First-principles data

Formula; Symmetry; System; Method; Remark; γ_surf [J/m^2]
lithium-intercalated graphite (LiC6); -; (10-10) face, film thickness 3.7 Å; PBE+D3(BJ); doubtful: it includes the strain energy of another functional's geometry; 3.87
AlSrGe; P-6m2; (11-20) face, film thickness 12.9 Å; GGA-PBEsol; -; 0.90
AuCuSn2; P-3m1; (10-10) surface, 7.3 Å film; PET-OMAD-S (machine-learned potential); -; 0.75
gamma-CuTi; -; (001) face, film thickness 17.5 Å; LDA; -; 3.11